Calculated properties

When the reaction C6H17N2Si* + H2 → SiMe2(NMe2)2 + H* at a full inhibitor layer of bis(dimethylamino)dimethylsilane (bound by SiMe2(NMe2)2 → SiC6H17N2* + ½ H2; 0.7 per nm²) on bare Co(0001) (1.47 nm² cell) is calculated with RPBE//r2SCAN+rVV10 (remark: r2SCAN+rVV10 missed its lab check on layers' densities and losses), the energy change of reaction from isolated reactants to adsorbed products is -0.87 eV, the net reaction energy with reactants and products at infinite separation is -1.85 eV and the energy of desorption of the volatile product is -0.98 eV. When the etch step H2O2(g) → H2O (near the surface, with no covalent bond to it) + O (on its neighbour Si and the site's own Si), with the surface's Si-Si (the named bond) parted (the first reaction of H2O2 near the Si-Si back bond of (*Si)2Si(OH)2; once the site has reacted with 1 H2O) on Si(111) with a full layer of H, one on each top Si atom (1.15 nm² cell) is calculated with r2SCAN+rVV10, the ZPE correction to the activation energy from the adsorbed state is -0.05 eV, the ZPE correction to the transition-state energy (vs. separated reactants) is 0.03 eV, the ΔZPE of adsorption before reaction is 0.07 eV and the zero-point vibrational energy correction to the reaction energy, separated reactants to product is 0.07 eV. We ran r2SCAN + a Boltzmann size-effect model on AuIn2 (Fm-3m) (averaged over orientations, single crystal with fully diffuse surfaces) (remark: not checked against measurements; its bulk resistivity comes from a calculation that missed its lab check) and found that its line resistivity at 295 K (5 nm CD, aspect ratio 1) is 29.6 micro-ohm cm, its line resistivity at 295 K (10 nm CD, aspect ratio 1) is 18.7 micro-ohm cm, its line resistivity at 295 K (20 nm CD, aspect ratio 1) is 13.1 micro-ohm cm and its line resistivity at 295 K (50 nm CD, aspect ratio 1) is 9.71 micro-ohm cm. We ran harmonic transition-state theory on optB88-vdW//rev-vdW-DF2 on the reaction cyclo[CCHCHCHCH]* → cyclo[CCCHCHCH]* + H* on Co/Si-terminated CoSi(100) (remark: the same calculation in rev-vdW-DF2 missed its lab check on barriers) and found that its base-10 logarithm of the forward reaction rate constant in s⁻¹ at 200 °C is 5.3, its base-10 logarithm of the forward reaction rate constant in s⁻¹ at 300 °C is 6.6, its base-10 logarithm of the forward reaction rate constant in s⁻¹ at 400 °C is 7.6 and its log10 k$_b$ (s⁻¹ per site, unit coverages) at 300 °C is 11.4.